DFT results

Calculations on a (001)-oriented surface of tetragonal ThCr₂Ge₂C (P4/mmm) with r2SCAN+rVV10 yield a surface energy of 1.72 J/m2.

Calculations on a (11̄1)-oriented surface of triclinic ordered TiGe₀.₁₂₅Si₀.₈₇₅ (P1̄) with r²SCAN yield a surface energy of 1.51 J/m2.

With r²SCAN, we obtain for a (011)-oriented surface of orthorhombic NdNiRu (Imma) a surface energy of 1.46 J/m2.

Calculations on a (021)-oriented surface of monoclinic Gd₂₄Ga₇SbO₄₈ (Cm) with r²SCAN yield a surface energy of 0.99 J/m2.

With r²SCAN, we obtain for a (110)-oriented surface of tetragonal TiZn₂Ge (P4/mmm) a surface energy of 1.28 J/m2.

With r²SCAN, we obtain for a (110)-oriented surface of orthorhombic VW (Cmmm) a surface energy of 3.49 J/m2.

Calculations on a (130)-oriented surface of orthorhombic WReB (Fmmm) with r²SCAN yield a surface energy of 3.08 J/m2.

With r²SCAN, we obtain for a (110)-oriented surface of cubic Zr₃TaO (Pm3̄m) a surface energy of 2.00 J/m2.

Calculations on a (100)-oriented surface of orthorhombic ordered Ta₀.₅Nb₀.₅VNi (Amm2) (NM calculation) with r²SCAN yield a surface energy of 2.71 J/m2.

Calculations on a (122)-oriented surface of orthorhombic Ti₃Nb₁₃ (Amm2) with r²SCAN yield a surface energy of 2.27 J/m2.

With r²SCAN, we obtain for a (112̄0)-oriented surface of hexagonal Gd₆FeSb₂ (P6̄2m) a surface energy of 0.93 J/m2.

Calculations on a (120)-oriented surface of orthorhombic CdBeTe₂ (Pna2₁) with r2SCAN+rVV10 yield a surface energy of 0.41 J/m2.

With r2SCAN+rVV10, we obtain for a (211)-oriented surface of tetragonal Zn₃Sb₂ (P4₂/nmc) a surface energy of 0.51 J/m2.

With r2SCAN+U+rVV10, we obtain for a (111)-oriented surface of triclinic LaNi₂AsO₆ (P1) a surface energy of 1.22 J/m2.

With r²SCAN, we obtain for a (111̄)-oriented surface of monoclinic Sr₅Sn₂N₆ (C2/c) a surface energy of 0.77 J/m2.

With r²SCAN, we obtain for a (012̄)-oriented surface of triclinic ordered Hf₀.₈₇₅Ti₀.₁₂₅O₂ (P1̄) a surface energy of 1.46 J/m2.